DFT results

tetragonal Te₄TiZn₂ (space group I4̄2m) by r2SCAN -> average electron effective mass 0.44 m_0